Computed values

NiCu3 (C2/m), neutral Cu vacancy (site 1 of 3), 32-atom cell, Ni-rich | r²SCAN | formation energy: 1.49 eV
CaMg2PBi (P3m1), (11-20) surface, 6.7 Å film | GGA-PBEsol | E_vac − E_VBM: 4.41 eV
In5Al3P2As6 (Cm), Te substituting for P (next to 2 Al and 2 In), 1 in 4 | r²SCAN | cell parameter a: 27.41 Å | lattice parameter b: 4.213 Å | cell length c: 7.321 Å | doped-site bond distance d_avg, averaged over the 4 nearest neighbours: 2.816 Å | ΔV_atom/V_atom: 3.045 %
VMo (Fd-3m, cubic), (311) surface plane, 11.0 Å slab | r²SCAN | surface energy σ: 3.31 J/m²
Pt2Cu (P3m1, trigonal), neutral Cu vacancy (VCu) (next to 5 Cu and 7 Pt), Pt-rich environment, 36 atoms per supercell | HSE (remark: doubtful: it includes the strain energy of another functional's geometry) | formation energy: 0.83 eV
HgZn2S3 (Fdd2, orthorhombic), (010) surface plane, 5.9 Å slab | r²SCAN | average distance from each atom to its closest neighbor: 2.298 Å | slab thickness between the outermost nuclei: 4.051 Å | shortest interatomic distance: 2.249 Å
Mg4SeSTe2 (I-4, tetragonal) | PET-OMat-S (machine-learned potential) | isotropic aggregate V_S: 2.043 km/s | θ_D^el: 221.6 K
CrB-type TaB | WC | near-Fermi-level density of states (DOS, window half-width ≈ 0.4 eV): 0.212 states/eV per atom
Rb2AgBr3 (Pnma), Pb substituting for Ag, 1 in 8 | r²SCAN | substitution energy E_sub: 1.01 eV
La2Ni3PtSi2Ge2 (I2_12_12_1, orthorhombic) | LDA (remark: doubtful: it includes the strain energy of another functional's geometry) | mixing enthalpy with respect to P-4m2 La2Ni3PtGe4 and P-4m2 La2Ni3PtSi4: 2.968 meV atom⁻¹
Hf5Te4 (I4/m), Sb substituting for Hf (12-fold site), 1 in 15 | vdW-DF-cx | near-Fermi-level density of states (DOS, window half-width ≈ 0.4 eV): 0.552 states/eV per atom
KLaS2 (R-3m), Ti substituting for La, 1 in 7 | r²SCAN | net magnetic moment of the simulation cell (spin only): 1 μ_B | largest on-site spin moment: 0.896 μ_B